DFT results

[SCAN] orthorhombic AgAuSn2 (Pnnm) (remark: doubtful: it includes the strain energy of another functional's geometry): energy of mixing from AuSn and AgSn in the P63/mmc structure = -16.63 meV/atom